First-principles data

DFT-r2SCAN gives monoclinic Ga$_2$La$_2$Ru (C2/m) a Ru–Ga nearest-neighbor distance of 2.54 Å, a La–Ru nearest-neighbor distance of 2.95 Å and a La–Ga nearest-neighbor distance of 3.09 Å.